Simulation summary

formula & symmetry & case & functional & remark & result \\
\hline
3C-CSi & - & uniaxially strained by +2.4% along [001], zero transverse strain & LDA & - & mean distance to the nearest neighbour 1.889 Å; shortest distance from Si to its first shell of neighbours 1.889 Å; longest distance from Si to its first shell of neighbours 1.889 Å \\
zinc tin carbide Zn$_2$Sn$_2$C$_3$ & R3m & in the Zn$_2$Ge$_2$C$_3$ lattice & GGA-PBEsol & - & mean distance to the nearest neighbour 1.997 Å; mean distance from the Sn site to its 4 nearest neighbours 2.100 Å \\
CSiSnZr & Pmn2$_1$ & in the GeSiCSn lattice & GGA-PBEsol & - & mean distance to the nearest neighbour 2.188 Å; mean distance from the Zr site to its first shell of neighbours 2.825 Å \\
N$_3$PW & Amm2 & (010) plane strained biaxially by +2%, remaining dimensions unchanged & GGA-PBEsol & - & mean distance to the nearest neighbour 1.730 Å; shortest distance from W to its first shell of neighbours 2.036 Å; longest distance from W to its first shell of neighbours 2.052 Å \\
cadmium gallium indium oxide Cd$_2$GaIn$_3$O$_8$ & R-3m & in the Zn$_2$GaIn$_3$O$_8$ lattice & r²SCAN & - & mean distance to the nearest neighbour 2.044 Å; mean distance from the Cd site to its 4 nearest neighbours 2.117 Å \\
lutetium ruthenium boride LuRuB & P-62m & (0001) plane strained biaxially by +2%, remaining dimensions unchanged & GGA-PBEsol & - & mean distance to the nearest neighbour 2.485 Å; shortest distance from Ru to its first shell of neighbours 2.325 Å; longest distance from Ru to its first shell of neighbours 2.922 Å \\
titanium boride Ti$_2$B & Fd-3m & in the Ti$_2$C lattice & GGA-PBEsol & - & mean distance to the nearest neighbour 2.147 Å; mean distance from the B site to its 6 nearest neighbours 2.147 Å \\
CaHfO$_6$SnTi & F-43m & in the SrSnHfTiO$_6$ lattice & GGA-PBEsol & - & mean distance to the nearest neighbour 2.132 Å; mean distance from the Ca site to its 12 nearest neighbours 2.825 Å \\
chromium molybdenum nitride CrMo$_2$N$_3$ & P-3m1 & in the WMo$_2$N$_3$ lattice & GGA-PBEsol & doubtful & mean distance to the nearest neighbour 2.145 Å; mean distance from the Cr site to its 6 nearest neighbours 2.085 Å \\
Li-Pt-Pd compound LiPt$_6$Pd & P4/mmm & uniaxially strained by -3% along [001], zero transverse strain & GGA-PBE & - & mean distance to the nearest neighbour 2.706 Å; shortest distance from Li to its first shell of neighbours 2.686 Å; longest distance from Li to its first shell of neighbours 2.766 Å \\
B$_3$O$_6$Y & Ibam & (100) plane strained biaxially by +2.4%, remaining dimensions unchanged & r²SCAN & - & mean distance to the nearest neighbour 1.488 Å; shortest distance from B to its first shell of neighbours 1.342 Å; longest distance from B to its first shell of neighbours 1.473 Å \\
indium gallium aluminum oxide InGa$_2$AlO$_6$ & R3 & uniaxially strained by -3% along [11-20], zero transverse strain & GGA-PBEsol & - & mean distance to the nearest neighbour 1.907 Å; shortest distance from Ga to its first shell of neighbours 1.909 Å; longest distance from Ga to its first shell of neighbours 2.104 Å \\
Ge$_5$SiTi$_{10}$ & Amm2 & (100) plane strained biaxially by +3%, remaining dimensions unchanged & GGA-PBEsol & - & mean distance to the nearest neighbour 2.608 Å; shortest distance from Ti to its first shell of neighbours 2.557 Å; longest distance from Ti to its first shell of neighbours 3.411 Å \\
Br$_6$GaSb & - & sheet, isotropic in-plane strain of +1.5% & GGA-PBE & - & mean distance to the nearest neighbour 2.622 Å; height between the outermost atoms 3.051 Å; shortest distance from Br to its first shell of neighbours 2.589 Å; longest distance from Br to its first shell of neighbours 2.854 Å \\
NiSi & Pnma & on the lattice of NiGe & GGA-PBE & - & mean distance to the nearest neighbour 2.351 Å; mean distance from the Si site to its 6 nearest neighbours 2.440 Å \\
CoNi3Si8 & Pm-3m & -1.5% biaxial strain in the (111) plane, other dimensions held & GGA-PBE & - & mean distance to the nearest neighbour 2.305 Å; shortest distance from Ni to its first shell of neighbours 2.320 Å; longest distance from Ni to its first shell of neighbours 2.336 Å \\